## hydroxyl-covered (0001) face of alpha-Al2O3 bearing 15.3 bridged OH groups per square nanometre, C atom (in C12H29N3Ta; bonded to 2 H, N and C; one of 4 alike) of the adsorbed product of the step O-H* + Ta(NtBu)(NEt2)3 → O-Ta(NtBu)(NEt2)2* + HNEt2, adsorption density 0.73 nm⁻²
r²SCAN+rVV10 results
remark: the product may have lower forms
smallest bond length d(C–H): 1.09 angstrom
d_max(C–H): 1.10 angstrom
r(C-N): 1.46 angstrom
C-C bond distance: 1.52 angstrom
z coordinate relative to the highest non-hydrogen atom of the slab without adsorbate: 2.9 angstrom

## bare Ni(111), ordered monolayer of the sulfonic acid C6H6O3S (R-SO3H → RSO3* + ½ H2, R = phenyl), 3.21 molecules per nm², 1 per cell
r²SCAN+rVV10 on rev-vdW-DF2 geometries results
remark: this kind of calculation missed its lab check; such changes were mostly too negative
work function change upon coating: -0.62 eV

## a C dangling bond (backed by three Si) with Al in place of the C near the interface of SiO2 on the polar faces of 4H-SiC, 0.9 Å into the 4H-SiC from interface 2, the C face, (000-1), of 4H-SiC against SiO2
hybrid DFT (HSE06) results
remark: one site in one model; a metastable level; includes a wider rearrangement of the stack; its depth differs with its charge; this method missed its lab check
E(+4/+3) − EV in terms of the 4H-SiC valence band edge: 0.62 eV
E(+3/+2) − EV in terms of the 4H-SiC valence band edge: 0.50 eV

## argutite (germanium dioxide), As_{Ge}–Si_{Ge} complex, charge 0, spin 1/2, about C2v symmetry, nucleus: As with 6 O at 1.94 to 1.95 Å, part of the defect and with the most spin
DD-PBE0 on HSE06 geometries results
remark: this charge is never the stable one; the isotropic part lacks core polarization
⁷⁵As isotropic hfcc: 8204 MHz
⁷⁵As anisotropic hyperfine constant b (A∥ = a + 2b): -3.81 MHz

## bare Ta(110) substrate, ordered monolayer of the carboxylic acid C13H10O2 (R-COOH → RCOO* + ½ H2, R = biphenyl-4-yl), areal density 3.72 nm⁻², 2-molecule supercell
r²SCAN+rVV10 on rev-vdW-DF2 geometries results
remark: not checked against measurements; a carboxylate has bent over, and binds through its carbon too
monolayer formation energy per molecule from the uncoated substrate and the vapor (negative values favorable): -4.43 eV

## wurtzite ZnO with Li on 4.17% of the cation sites and Y on 4.17% of the cation sites, stress-free, one quasi-random Zn44Li2Y2O48 cell, lowest unconstrained path found for polarization reversal in 48 formula units
DFT (LDA) results
remark: not checked against measurements
polarization reversal barrier: 55.8 meV per formula unit

## L12 Al3Sc(111) / one sheet of h-BN / L12 Al3Sc(111) junction, listed from the bottom up, matched at 3:16:3 surface cells, each crystal's close-packed rows turned from the last one's by 30° then 30°, the two leads aligned, taking the sheet's zigzag rows
r²SCAN+rVV10 results
remark: an idealized interface
net QTAIM charge per unit area of the lower Al3Sc: 0.2 e/nm²
net Bader charge per area of the h-BN: -0.4 e/nm²
net areal Bader charge of the upper Al3Sc layer: 0.2 e/nm²

## Zr adatom on a free-standing 1T-HfSe2 monolayer containing a single top-layer Se vacancy
rev-vdW-DF2 on r²SCAN+rVV10 geometries results
remark: the same calculation in r2SCAN+rVV10 missed its lab check; a site away from the opening is lower
E_bind at the most favourable binding site, free-atom reference, positive when bound: 5.22 eV
most favorable site energy, adatom on the perfect sheet as reference: -0.09 eV